With r2SCAN meta-GGA, we obtain for a freestanding 1.84-nm-diameter nanowire oriented along the [110] direction of TiN (titanium(III) nitride) (Fm-3m) (84-atom Ti42N42 repeat unit) a fractional coordination loss 1 − ⟨Z⟩/Z_bulk of the ideal cut (neighbors within 2.54 Å) of 11 % and a fraction of atoms with CN < CN_bulk in the ideal bulk-truncated structure of 33 %.
With r2SCAN meta-GGA, we obtain for a freestanding 0.97-nm-diameter nanowire oriented along the [2-1-10] direction of VSi2 (vanadium disilicide) (P6_222) (27-atom V9Si18 repeat unit) a fractional coordination loss 1 − ⟨Z⟩/Z_bulk of the ideal cut (neighbors within 2.99 Å) of 24 % and a fraction of atoms with CN < CN_bulk in the ideal bulk-truncated structure of 74 %.
With r2SCAN meta-GGA, we obtain for a freestanding 0.86-nm-diameter nanowire oriented along the [110] direction of Al3Ti (titanium trialuminide) (I4/mmm) (D022, Al15Ti5 per repeat unit, i.e. 20 atoms) a fractional coordination loss 1 − ⟨Z⟩/Z_bulk of the ideal cut (neighbors within 3.24 Å) of 30 % and a fraction of atoms with CN < CN_bulk in the ideal bulk-truncated structure of 80 %.
Calculations on a free-standing 0.58 nm diameter [2-1-10] nanowire of Ta2N (P-3m1) (6 atoms per repeat, as Ta4N2) with r2SCAN meta-GGA yield a fractional coordination loss 1 − ⟨Z⟩/Z_bulk of the ideal cut (neighbors within 2.61 Å) of 17 % and a fraction of atoms with CN < CN_bulk in the ideal bulk-truncated structure of 67 %.
With r2SCAN meta-GGA, we obtain for a free-standing 1.08 nm diameter [2-1-10] nanowire of NbSi2 (P6222) (30 atoms per repeat, as Nb10Si20) a fractional coordination loss 1 − ⟨Z⟩/Z_bulk of the ideal cut (neighbors within 3.14 Å) of 23 % and a fraction of atoms with CN < CN_bulk in the ideal bulk-truncated structure of 73 %.